Calculated properties

## AlN, Hf_Al–Ca_Al, charge +1, spin 1/2, about C1 symmetry, nucleus: Al with 4 N at 1.85 to 1.90 Å, 1.9 Å from the atom with the most spin, the lower in isotropic coupling's size of 2 such
HSE results
quadrupole coupling constant CQ(²⁷Al): 6.02 MHz
electric field gradient asymmetry parameter: 0.84
net unpaired spin inside the atomic Voronoi polyhedron: -0.004 electrons
PAW-sphere s spin population of the atom: -0.003 electrons
p-projected spin magnetization within the atom's PAW sphere: -0.006 electrons
d-projected spin magnetization within the atom's PAW sphere: 0.003 electrons

## α-Al2O3 [R-3c], Hf on Al's site next to a vacancy of Al, charge -3, spin 1/2, about C1 symmetry, nucleus: Al with 6 O at 1.81 to 2.00 Å, 3.42 Å from the atom with the most spin
r²SCAN on HSE06 geometries results
remark: the sign means little, as η is near 1
quadrupole coupling constant CQ(²⁷Al): 3.23 MHz